First-principles data

Ba5Ga4Se10 (space group Fmm2)
functional: hybrid DFT (HSE06)
calculated minimum direct energy gap: 2.87 eV
calculated fundamental gap including spin–orbit effects: 2.84 eV

Ta3Al (space group Cmcm, no. 63), (001) facet
functional: DFT (r2SCAN)
E_surf: 2.46 J/m^2

Nb2GeN (space group P63/mmc)
functional: DFT (r2SCAN)
formation energy from the elements: -0.75 eV atom⁻¹

CaZn11 (space group I4_1/amd, no. 141)
functional: DFT-PBEsol
average volume per atom: 15.2 Å^3/atom

ordered HgTe0.8S0.2 (space group Imm2, no. 44)
functional: r2SCAN+rVV10
net magnetization: 0.00 μ_B/atom

wurtzite GaN (space group P63mc), Cr on Ga's site
functional: r2SCAN, against HSE06's band edges
donor level below the CBM: 0.85 eV
deepest defect level measured from the nearest band edge: 0.85 eV

Zr16Mo4C19 (space group R3m), no spin
functional: DFT (r2SCAN)
D_calc: 6.91 g/cm³
cohesive energy per atom: 7.43 eV atom⁻¹
electronic density of states at the Fermi level N(EF): 0.275 per eV per atom

PrAgAl (space group Imm2, no. 44)
functional: DFT (r2SCAN)
bulk modulus B: 68 GPa